Within WC, Na₂InGaSe₄ (I-4) is found to have an average electron effective mass of 0.21 m_e.
Within PBEsol, MgLi2SiSe4 (Pmn21) is found to have an average electron effective mass of 0.25 m_e.
CuZn₂AlTe₄ (I-42m) was studied in PBEsol, where its average electron effective mass equals 0.09 m_e.
In₅AlP₄As₂ (P3m1) was studied in PBEsol (remark: doubtful: the gap is so narrow that the bands may be inverted), where its average electron effective mass equals 0.04 m_e.
Within PBEsol, Pb3WO6 (C2/m) is found to have an average electron effective mass of 0.54 m_e.
Within LDA, InGaSe₂ (Pmn2₁) is found to have an average electron effective mass of 0.15 m_e.
Within LAK, InAl₃P₃Sb (Pmm2) is found to have an average electron effective mass of 0.32 m_e.
Within r²SCAN, Pb₃GeS₄ (Amm2) is found to have an average electron effective mass of 0.26 m_e.